Calculated properties

Calculations on Cs4Na3CaSbTe3 in C2/m with HSE06+D3 yield a calculated band gap of 2.26 eV.